According to r2SCAN, ThMgH6 in R-3m has a formation energy of -0.4 eV per atom. At the r2SCAN level, Cs₃CuPdS₄ in Cmcm shows a formation energy of -0.9 eV per atom. At the r2SCAN level, ThFe₃Co₂ in P6/mmm shows a formation energy of 0.0 eV per atom. According to r2SCAN+D4, Cu₂NbOCl₄ in C2/m has a formation energy of -1.3 eV per atom. At the r2SCAN level, PaB₂ in P6/mmm shows a formation energy of -0.7 eV per atom. At the r2SCAN level, B-niobium pentoxide in C2/c shows a formation energy of -2.9 eV per atom. In the lab, Nb2O5 (phase not stated) shows a formation enthalpy of -1905 kJ/mol (298 K). According to r2SCAN, Ru₃P₂ in P3̄m1 has a formation energy of -0.6 eV per atom. At the r2SCAN+rVV10 level, LiAu₂P in I4₁/amd shows a formation energy of -0.4 eV per atom. At the r2SCAN level, Li₂SiS₃ in Cmc2₁ shows a formation energy of -1.2 eV per atom. At the PBEsol level, Th₃Ti₂N₆ in I4/mmm shows a formation energy of -1.7 eV per atom. According to r2SCAN, Mo6RuAs in Pm-3 has a formation energy of 0.0 eV per atom. According to r2SCAN, LiBeBO₃ in P6₃/m has a formation energy of -2.6 eV per atom. At the r2SCAN level, ThCo2Ge2 in P4/nmm shows a formation energy of -0.5 eV per atom. At the r2SCAN+rVV10 level, InGaS₃ in P3̄m1 shows a formation energy of -0.8 eV per atom. According to r2SCAN+rVV10, Ba(BF₄)F in P3 has a formation energy of -3.6 eV per atom. According to r2SCAN, Cs₂AsF₅ in I4mm has a formation energy of -2.7 eV per atom. At the r2SCAN level, SrSnN₂ in R3̄m shows a formation energy of -0.4 eV per atom. At the r2SCAN level, KPbLaSe₃ in Cmcm shows a formation energy of -1.6 eV per atom. At the r2SCAN level, Ca6NiGe in Amm2 shows a formation energy of -0.2 eV per atom. According to r2SCAN+rVV10, Na3SbS3 in R3c has a formation energy of -1.0 eV per atom. At the PBEsol level, CaHg₂Zn₃ in P6/mmm shows a formation energy of -0.2 eV per atom. According to r2SCAN, HfTiV₂Ga₂ in Amm2 has a formation energy of -0.4 eV per atom. At the r2SCAN+rVV10 level, Zr(SCN)2S in C2/m shows a formation energy of -0.4 eV per atom. At the r2SCAN+rVV10 level, Pb₃Sb₂ in R3̄m shows a formation energy of 0.0 eV per atom.